Computed values

MgCl2(10-14), reaction Mg* + 2 Cl* + iPrOH(g) → Mg vacancy + MgCl(OiPr)(g) + HCl(g) at a top Mg atom (originally bonded to 5 Cl), 1.56 nm² cell / rev-vdW-DF2//r²SCAN+rVV10 (remark: r2SCAN+rVV10 missed its lab check on which materials etch) / total reaction energy per atom removed 3.84 eV
(100) HfF4 surface, reaction Hf* + 4 F* + CH3CN(g) → Hf vacancy + HfF4(CH3CN)(g) at a top Hf atom (originally bonded to 6 F), 1.52 nm^2 surface supercell / r²SCAN+rVV10 (remark: not checked against measurements) / total reaction energy per atom removed 2.79 eV
5-coordinate surface site on α-AlF3(01-12), reaction Al* + 3 F* + H2(g) → Al vacancy + AlHF2(g) + HF(g) at a top Al atom (originally bonded to 5 F), 1.92 nm^2 surface supercell / ωB97M-V//r²SCAN+rVV10 (remark: r2SCAN+rVV10 missed its lab check on which materials etch) / total reaction energy per atom removed 6.97 eV
LaF3(0001), reaction La* + 3 F* + 2 SiI4(g) → La vacancy + LaFI2(g) + 2 SiFI3(g) at a top La atom (originally bonded to 9 F), 1.33 nm² cell / HSE06-D3(BJ)//r²SCAN+rVV10 (remark: r2SCAN+rVV10 missed its lab check on which materials etch) / total reaction energy per atom removed 4.99 eV
solid CoCl2 (R-3m), etch reaction CoCl2(s) + 2 H2(g) → CoH2(g) + 2 HCl(g) / r²SCAN+rVV10 / total reaction energy per atom removed 5.67 eV
fivefold-coordinated site on GaF3(01-12), reaction Ga* + 3 F* + H(Me2amd)(g) → Ga vacancy + GaF2(Me2amd)(g) + HF(g) (Me2amd = N,N'-dimethylacetamidinate) at a top Ga atom (originally bonded to 5 F), 2.01 nm^2 surface supercell / ωB97M-V//r²SCAN+rVV10 (remark: r2SCAN+rVV10 missed its lab check on which materials etch) / total reaction energy per atom removed 3.82 eV
F-terminated α-Al2O3(0001) (15.3 F/nm²), reaction Al* + 3 F* + 3 Si(CH3)3(OCH3)(g) → Al vacancy + Al(OCH3)3(g) + 3 SiF(CH3)3(g) at a top Al atom (originally bonded to 3 O and 3 F), 1.37 nm^2 surface supercell / RPBE//r²SCAN+rVV10 (remark: r2SCAN+rVV10 missed its lab check on which materials etch) / total reaction energy per atom removed 2.27 eV
fluorinated β-Ga2O3(010), with 11.6 F per nm², reaction Ga* + 3 F* + 2 CO(g) → Ga vacancy + GaF3(CO)2(g) at a top Ga atom (originally bonded to 3 F and 2 O), 1.37 nm² cell / RPBE//r²SCAN+rVV10 (remark: not checked against measurements; the surface is metastable, as it has a lower form) / total reaction energy per atom removed 1.72 eV
fluorinated m-HfO2(-111) with 18.3 F/nm², reaction Hf* + 4 F* + 3 Sn(acac)2(g) → Hf vacancy + HfF(acac)3(g) + 3 SnF(acac)(g) at a top Hf atom (originally bonded to already come out onto the surface, 6.3 Å from its site, and has 6 F), 1.31 nm² cell of a rebuilt version of the surface / r²SCAN+rVV10 (remark: this method missed its lab check on which materials etch; the surface has many rebuilt forms, and lower ones may exist; the surface is metastable, as it has a lower form) / total reaction energy per atom removed 1.85 eV
(100) crystal plane of beta-phase ZrF4, as a surface, reaction Zr* + 4 F* + CO(g) → Zr vacancy + ZrF4(CO)(g) at a top Zr atom (originally bonded to 6 F), 1.54 nm^2 surface supercell / ωB97M-V//r²SCAN+rVV10 (remark: not checked against measurements) / total reaction energy per atom removed 3.19 eV
bare (10-10) surface of wurtzite ZnO, reaction Zn* + 2 CH3COOH(g) → Zn vacancy holding 2 H + Zn(CH3COO)2(g) at a top Zn atom (originally bonded to 3 O), 1.34 nm^2 surface supercell / ωB97M-V//r²SCAN+rVV10 (remark: r2SCAN+rVV10 missed its lab check on which materials etch) / total reaction energy per atom removed -0.43 eV
HfF4(100) with one added HfF4 unit, reaction Hf* + 4 F* + 2 SiCl4(g) → HfF2Cl2(g) + 2 SiFCl3(g) at the added Hf atom (originally bonded to 6 F), 1.52 nm^2 surface supercell / HSE06-D3(BJ)//r²SCAN+rVV10 (remark: r2SCAN+rVV10 missed its lab check on which materials etch) / total reaction energy per atom removed 1.07 eV
solid La2O3 (P-3m1), etch reaction 1/2 La2O3(s) + 3 HCOOH(g) → La(HCOO)3(g) + 1.5 H2O(g) / HSE06-D3(BJ)//r²SCAN+rVV10 (remark: only r2SCAN+rVV10 has a lab check's verdict) / total reaction energy per atom removed 0.39 eV
clean Y2O3(111) slab with the bixbyite structure, reaction Y* + 3 HCOOH(g) → Y vacancy holding 3 H + Y(HCOO)3(g) at a top Y atom (originally bonded to 5 O), 1.94 nm^2 surface supercell / r²SCAN+rVV10 (remark: this method missed its lab check on which materials etch) / total reaction energy per atom removed -0.90 eV
fluorinated anatase TiO2(101), with 10.3 F per nm², reaction Ti* + 4 F* + Hacac(g) → Ti vacancy + TiF3(acac)(g) + HF(g) at a top Ti atom (originally bonded to 4 O and 2 F), 1.16 nm² cell / rev-vdW-DF2//r²SCAN+rVV10 (remark: r2SCAN+rVV10 missed its lab check on which materials etch) / total reaction energy per atom removed 2.95 eV
bare MgO(100), reaction Mg* + 2 HCl(g) + 2 NH3(g) → Mg vacancy holding 2 H + MgCl2(NH3)2(g) at a top Mg atom (originally bonded to 5 O), 1.41 nm² cell / HSE06-D3(BJ)//r²SCAN+rVV10 (remark: not checked against measurements) / total reaction energy per atom removed -1.10 eV
(110) MgF2 surface, reaction Mg* + 2 F* + 2 CH4(g) → Mg vacancy + Mg(CH3)2(g) + 2 HF(g) at a top Mg atom (originally bonded to 5 F), 1.58 nm^2 surface supercell / RPBE//r²SCAN+rVV10 (remark: r2SCAN+rVV10 missed its lab check on which materials etch) / total reaction energy per atom removed 8.42 eV
HfOF2 in amorphous form, reaction Hf* + 4 F* + 2 Hhfac(g) → Hf vacancy + HfF2(hfac)2(g) + 2 HF(g) at a top Hf atom (originally bonded to 6 F), 1.39 nm^2 surface supercell / rev-vdW-DF2//r²SCAN+rVV10 (remark: r2SCAN+rVV10 missed its lab check on which materials etch; one site of one small amorphous model) / total reaction energy per atom removed 1.96 eV
solid NiO (Fm-3m), etch reaction NiO(s) + 2 Hhfac(g) → Ni(hfac)2(g) + H2O(g) / RPBE//r²SCAN+rVV10 (remark: only r2SCAN+rVV10 has a lab check's verdict; a structure isn't fully relaxed; another spin state is close in energy) / total reaction energy per atom removed -0.85 eV
solid ScF3 (Pm-3m), etch reaction ScF3(s) + 2 HCl(g) → ScFCl2(g) + 2 HF(g) / ωB97M-V//r²SCAN+rVV10 (remark: only r2SCAN+rVV10 has a lab check's verdict) / total reaction energy per atom removed 4.03 eV
NiF2(110), reaction Ni* + 2 F* + 2 Sn(acac)2(g) → Ni vacancy + Ni(acac)2(g) + 2 SnF(acac)(g) at a top Ni atom (originally bonded to 5 F), 1.20 nm² cell / rev-vdW-DF2//r²SCAN+rVV10 (remark: r2SCAN+rVV10 missed its lab check on which materials etch; another spin state is close in energy) / total reaction energy per atom removed 1.54 eV
solid ZnCl2 (Pna21), etch reaction ZnCl2(s) + 2 CH3OH(g) → Zn(OCH3)2(g) + 2 HCl(g) / ωB97M-V//r²SCAN+rVV10 (remark: only r2SCAN+rVV10 has a lab check's verdict) / total reaction energy per atom removed 3.74 eV
amorphous HfO2 with 6.7 F/nm², reaction Hf* + 4 F* + 4 HCl(g) → Hf vacancy + HfCl4(g) + 4 HF(g) at a top Hf atom (originally bonded to 5 F and 1 O), 1.19 nm^2 surface supercell / r²SCAN+rVV10 (remark: this method missed its lab check on which materials etch; one patch of a glass that a learned potential made; the surface is metastable, as it has a lower form) / total reaction energy per atom removed 5.08 eV
NiCl2(10-14) with one added NiCl2 unit, reaction Ni* + 2 Cl* + pyridine(g) → NiCl2(py)(g) (py = pyridine) at the added Ni atom (originally bonded to 4 Cl), 1.44 nm² cell / rev-vdW-DF2//r²SCAN+rVV10 (remark: not checked against measurements) / total reaction energy per atom removed -0.14 eV
AlOF in amorphous form, reaction Al* + 3 F* + 2 CH4(g) → Al vacancy + AlF(CH3)2(g) + 2 HF(g) at a top Al atom (originally bonded to 4 F and 2 O), 1.39 nm² cell of a rebuilt version of the surface / ωB97M-V//r²SCAN+rVV10 (remark: r2SCAN+rVV10 missed its lab check on which materials etch; one site of one small amorphous model) / total reaction energy per atom removed 9.07 eV
(10-14) MnCl2 surface, reaction Mn* + 2 Cl* + Hhfac(g) → Mn vacancy + MnCl(hfac)(g) + HCl(g) at a top Mn atom (originally bonded to 5 Cl), 1.58 nm^2 surface supercell / r²SCAN+rVV10 (remark: this method missed its lab check on which materials etch) / total reaction energy per atom removed 2.63 eV
(110) ZnF2 surface, reaction Zn* + 2 F* + 2 Sn(acac)2(g) → Zn vacancy + Zn(acac)2(g) + 2 SnF(acac)(g) at a top Zn atom (originally bonded to 5 F), 1.65 nm^2 surface supercell / RPBE//r²SCAN+rVV10 (remark: r2SCAN+rVV10 missed its lab check on which materials etch) / total reaction energy per atom removed 0.17 eV
(001) CuCl2 surface, reaction Cu* + 2 Cl* + HBr(g) → Cu vacancy + CuClBr(g) + HCl(g) at a top Cu atom (originally bonded to 4 Cl), 1.67 nm^2 surface supercell / RPBE//r²SCAN+rVV10 (remark: r2SCAN+rVV10 missed its lab check on which materials etch; a lower magnetic state may exist; its electronic state is in doubt) / total reaction energy per atom removed 1.03 eV
(111) SrF2 surface, reaction Sr* + 2 F* + pyridine(g) → Sr vacancy + SrF2(py)(g) (py = pyridine) at a top Sr atom (originally bonded to 7 F), 1.29 nm^2 surface supercell / RPBE//r²SCAN+rVV10 (remark: not checked against measurements) / total reaction energy per atom removed 4.32 eV
fluorinated m-ZrO2(-111) with 18.0 F/nm², reaction Zr* + 4 F* + Zn(C2H5)2(g) → Zr vacancy + ZrF3(C2H5)(g) + ZnF(C2H5)(g) at a top Zr atom (originally bonded to already come out onto the surface, 6.4 Å from its site, and has 6 F), 1.33 nm² cell of a rebuilt version of the surface / RPBE//r²SCAN+rVV10 (remark: r2SCAN+rVV10 missed its lab check on which materials etch; the surface has many rebuilt forms, and lower ones may exist; the surface is metastable, as it has a lower form) / total reaction energy per atom removed 2.04 eV
Rh(111) with an adatom, reaction Rh* + 2 Hacac(g) → Rh(acac)2(g) + H2(g) at the added Rh atom (originally bonded to 3 Rh), 1.55 nm^2 surface supercell / RPBE//r²SCAN+rVV10 (remark: not checked against measurements; its electronic state is in doubt; r2SCAN+rVV10's magnetism here may be an artefact) / total reaction energy per atom removed 0.57 eV
solid YF3 (Pnma), etch reaction YF3(s) + 3 H2(g) → YH3(g) + 3 HF(g) / RPBE//r²SCAN+rVV10 (remark: only r2SCAN+rVV10 has a lab check's verdict) / total reaction energy per atom removed 9.73 eV